Calculated properties

[HSE] In2SeBr3Cl (space group Fmm2): calculated density = 3.907 g/cm3, average distance from each atom to its closest neighbor = 2.787 Å, unit cell dimension a = 8.686 Å, b-axis length = 10.56 Å, lattice parameter c = 10.82 Å, average distance between each Cl atom and its closest neighbour = 2.432 Å
[r²SCAN] MgGaAlO4 (magnesium gallium aluminum oxide) (space group R3m): calculated density = 4.348 g/cm3, average distance from each atom to its closest neighbor = 1.906 Å, unit cell dimension a = 3.124 Å, lattice parameter c = 25.07 Å, mean distance d_avg of the 6 nearest atoms from the Ga site = 2.052 Å
[r²SCAN] AgAlO2 (silver aluminum oxide) (space group I-42d): calculated density = 5.473 g/cm3, average distance from each atom to its closest neighbor = 1.920 Å, unit cell dimension a = 4.980 Å, lattice parameter c = 8.164 Å, mean distance d_avg of the 4 nearest atoms from the O site = 2.080 Å
[r²SCAN] SrCaSn2Te2S2 (space group P2/m): calculated density = 4.697 g/cm3, average distance from each atom to its closest neighbor = 3.082 Å, unit cell dimension a = 7.587 Å, b-axis length = 4.406 Å, lattice parameter c = 7.634 Å, lattice angle β of the conventional cell = 108.6 degrees